DFT results

crystal  space group  case  method  remark  result  expt.
Nb2PS10  P21212  P vacancy  r2SCAN+rVV10 with HSE06 band edges  further charges may be stable  ZPL energy for electron capture by the 0 charge state 1.24 eV; Franck-Condon shift d_FC for capture of an electron by a center of charge 0 0.18 eV; mean phonon energy E_ph for capture of an electron by the 0 charge state 44 meV; lower-bound estimate of the Huang–Rhys parameter S for electron trapping in charge state 0 4.2; classical nonradiative multiphonon (NMP) barrier for electron capture in charge state 0 1.52 eV; E_em (radiative e⁻ capture, initial charge 0) 1.06 eV  -
(0001)-oriented V2CP MAX phase surface  -  outermost layer a half layer of P, subsurface V  r2SCAN  -  E_surf 2.11 J/m²  -
wurtzite cadmium sulfide  P63mc  S self-interstitial  HSE06  -  (+2/+1) CTL above the VBM 0.42 eV; (+2/+1) CTL below the CBM 1.81 eV; (+1/0) CTL above the VBM 0.64 eV; (+1/0) CTL below the CBM 1.59 eV  -
Ni0.375Mg0.625MoO4  P2/c  statistically disordered mixed crystal  r2SCAN+U  -  mean Ni–O NN distance 2.07 Å; mean Mg–O NN distance 2.09 Å  -
indium phosphide  -  Ge-for-P substitution  r2SCAN+rVV10 with HSE06 band edges  further charges may be stable  (0/−1) CTL above the VBM 0.24 eV; (0/−1) CTL below the CBM 1.17 eV  InP (zincblende, F-43m): defect level above the valence band = 210 meV (for Ge, acceptor), defect level above the valence band = 210 meV, or 0.21 eV (for Ge, deep acceptor)
La2Ag2O2TeSe  P4mm  Ag vacancy  HSE06  further charges may be stable  (0/−1) CTL above the VBM 0.03 eV; (0/−1) CTL below the CBM 2.02 eV  -
(100)-oriented rubidium tetrathiotungstate surface  Pnma  outermost layer RbS2, subsurface S, a half layer of W and Rb, from the bulk band edges  HSE06  -  electron affinity (EA) 3.46 eV  -
(11-2)-oriented Y5Ru2O12 surface  C2/m  outermost layer O, subsurface RuO4  r2SCAN  -  E_surf 1.09 J/m²  -
titanite-type CaGe2O5  C2/c  neutral O vacancy, 8f (0.19, 0.44, 0.93), under oxygen-rich growth conditions  r2SCAN  -  formation energy E_f 3.91 eV  -
NbNi0.25Cr0.75P  Pnma  random alloy  r2SCAN  -  mixing enthalpy ΔH_mix 12.5 meV atom⁻¹; regular solution parameter Ω 0.200 eV per shared site; net spin magnetic moment per atom 0.38 μB/atom; mass per unit volume 7.34 g/cc; relative volume of mixing ΔV_mix/V_Vegard -0.4 %  -
La(CN2)Cl  P21/m  La vacancy  HSE06  further charges may be stable  (+1/−1) CTL above the VBM 0.68 eV; (+1/−1) CTL below the CBM 3.98 eV; (−1/−3) CTL above the VBM 1.49 eV; (−1/−3) CTL below the CBM 3.17 eV  -
Zn3TeSe2  Cc  (33-1) surface, ending in Zn2TeSe2 over Zn, from the bulk band edges  r2SCAN+rVV10  -  valence band maximum below the vacuum level 5.66 eV  -
(100)-oriented W4Mo5 surface  I4/mmm  outermost layer a half layer of Mo, subsurface W2Mo  r2SCAN  -  E_surf 3.55 J/m²  -
NaSmSe2  R-3m  Sm on Na's site, in the growth that favours it most  r2SCAN+rVV10 with HSE06 band edges  further charges may be stable  formation energy ΔE_f with the Fermi level at the center of the bandgap -1.50 eV  -
tetragonal strontium molybdate  -  Mo self-interstitial  r2SCAN with HSE06 band edges  further charges may be stable  emission FWHM at room temperature for hole capture in charge state +1 0.58 eV  -
IGZO  P2/m  Al–Sn complex (Al_Zn–Sn_Ga), compositionally ordered alloy  HSE06  -  binding energy for Al_Zn[+1] + Sn_Ga[+1] -> (Al_Zn–Sn_Ga)[+2] (> 0 is attractive) -0.34 eV  -
SrMgSi  Pnma  Si vacancy, optimal growth conditions for forming the defect  r2SCAN with HSE06 band edges  further charges may be stable  formation energy at the VBM for charge state +2 0.79 eV; formation energy at the VBM for charge state +1 0.99 eV  -
(111)-oriented Zr2Co6B surface  Fm-3m  outermost layer ZrCo3, subsurface B  r2SCAN  -  local moment on the cobalt atoms nearest the surface 1.25 Bohr magnetons  -
(011)-oriented BeGeAsP surface  I212121  outermost layer a half layer of As, subsurface Ge, from the bulk band edges  r2SCAN  -  electron affinity (EA) 3.99 eV  -
Sr4SbAsO  I4mm  Ho on Sr's site, site 4b at 0 0.5 0.16, in the growth that favours it most  r2SCAN+rVV10 with HSE06 band edges  -  formation energy ΔE_f with the Fermi level at the center of the bandgap 0.05 eV  -
(001)-oriented Sn3WO6 surface  C2/c  outermost layer O, subsurface Sn  r2SCAN+rVV10  -  E_surf 0.27 J/m²  -
copper metavanadate  P-1  vacancy-mediated Cu self-diffusion, ion charge: 2, path: the easiest  HSE06 on a learned potential's paths  -  migration energy 0.87 eV  -
Al2O3  Pbcn  (001) surface, ending in half a plane of O over O and Al  r2SCAN  -  E_SS − E_V (filled surface states) 1.26 eV; surface LUMO depth below the bulk conduction band minimum 1.11 eV; half the trace of the surface stress tensor (tensile positive) 1.4 N/m  -
CdGa4P4S  R3m  -  r2SCAN  -  theoretical energy gap 1.91 eV  -
(001)-oriented Sr2SnVO6 surface  P21/c  outermost layer 2 O, subsurface SnV, from the bulk band edges  HSE06  -  electron affinity (EA) 3.13 eV  -
(Ba0.65Sr0.35)2CuO3  Immm  statistically disordered mixed crystal  r2SCAN  -  ΔE_f -2.22 eV/atom  -
Sr2ZnBiP  P21/m  Al-for-Zn substitution, optimal growth conditions for forming the defect  r2SCAN+rVV10 with HSE06 band edges  -  formation energy ΔE_f with the Fermi level at the center of the bandgap 0.99 eV  -
Sr2IrO5  Pnma  neutral Sr vacancy, Wyckoff position 4c at (0.02, 0.25, 0.21), Sr-rich limit  r2SCAN  Another defect let the crystal relax to a form that is 4 meV per atom lower, so the crystal is unstable at 0 K  E_f (unrelaxed) 9.13 eV; change in total magnetic moment 0.2 Bohr magnetons  -
Ba3In4O9  R32  O vacancy  HSE06  further charges may be stable; The perfect crystal gains by a distortion that a defect or a carrier set off in another calculation, so it is probably unstable at 0 K, and these numbers are for the undistorted form  (+2/+1) CTL above the VBM 2.66 eV; (+2/+1) CTL below the CBM 0.42 eV; (+1/0) CTL above the VBM 2.68 eV; (+1/0) CTL below the CBM 0.40 eV  -
BaWTeO5F2  P21/c  O on the F site, on the 4e position, fractional coordinates 0.42, 0.03, 0.6  r2SCAN with HSE06 band edges  -  ZPL energy for electron capture by the 0 charge state 3.18 eV; Franck-Condon shift d_FC for capture of an electron by a center of charge 0 1.76 eV; mean phonon energy E_ph for capture of an electron by the 0 charge state 44 meV; lower-bound estimate of the Huang–Rhys parameter S for electron trapping in charge state 0 39.7; classical nonradiative multiphonon (NMP) barrier for electron capture in charge state 0 0.29 eV; E_em (radiative e⁻ capture, initial charge 0) 1.42 eV  -
Li2CaGeO4  I-42m  Ge on Li's site, in the growth that favours it most  r2SCAN with HSE06 band edges  -  formation energy at the VBM for charge state -3 19.95 eV  -
Li4InAsO6  C2  O vacancy, on the 4c site with fractional coordinates (0.22, 0.15, 0.28)  r2SCAN with HSE06 band edges  further charges may be stable  E_ZPL (hole capture, initial charge 0) 2.54 eV; lattice reorganization energy λ (h⁺ capture, initial q = 0) 1.36 eV; average phonon energy ⟨ħω⟩ for hole trapping at a defect of charge 0 54 meV; lower bound on the electron–phonon coupling strength (Huang–Rhys S) for hole capture at defect charge 0 25.0; classical barrier ΔE_b for non-radiative hole capture in the 0 charge state 0.26 eV; vertical emission energy for radiative hole capture by the 0 state 1.19 eV  -